Computed values

AlN (P6_3mc, No. 186), WZ, (0001)[1-100] shear loading, other σij = 0
functional: r²SCAN
length of the most stretched Al–N bond at 0% shear strain: 1.887 Å
length of the most stretched Al–N bond at 1.4% shear strain: 1.890 Å
length of the most stretched Al–N bond at 3.5% shear strain: 1.896 Å
length of the most stretched Al–N bond at 7% shear strain: 1.907 Å
length of the most stretched Al–N bond at 10.5% shear strain: 1.917 Å
length of the most stretched Al–N bond at 14% shear strain: 1.929 Å